Sc2Co9Ga (P4/mmm) by BEEF-vdW => computed energy band gap 0.00 eV